Computed values

crystal  space group  theory  remark  phonon-limited resistivity at 295 K (along a) [μΩ cm]  phonon-limited resistivity at 295 K (along b) [μΩ cm]  phonon-limited resistivity at 295 K (along c) [μΩ cm]  phonon-limited resistivity at 295 K (averaged over directions) [μΩ cm]
LaPt  Cmcm  r2SCAN + spin-orbit coupling + Boltzmann transport  the same calculation in r2SCAN missed its lab check  21.5  33.9  15.9  21.6